Computed values

transition state of the gas-phase silylation Ir(acac)(cod) + SiH4 → Ir(SiH3)(cod) + Hacac, singlet path, step 1 of 2; Hacac: acetylacetone (enol), acac: acetylacetonate, cod: 1,5-cyclooctadiene by ωB97X-D3(BJ) → Ir-O distance (bond that the reaction breaks) 2.06 Å, Ir-O Mayer bond order (bond that the reaction breaks) 0.80, H-Si distance (bond that the reaction breaks) 1.51 Å, H-Si Mayer bond order (bond that the reaction breaks) 0.80, Ir-Si distance (bond that the reaction forms) 2.86 Å, Ir-Si Mayer bond order (bond that the reaction forms) 0.27
Ga vacancy near the interface of coherently strained Al0.5Ga0.5N on GaN(0001), 6.0 Å into the Al0.5Ga0.5N from interface 2, the N face, (000-1), of GaN against Al0.5Ga0.5N, at a site bonded to 4 N by HSE06 hybrid DFT (remark: one site in one model; the defect moves or rebonds away from this site; this method missed its lab check) → isotropic N-14 hyperfine coupling of the atom with the most spin (charge state +4) 28.2 MHz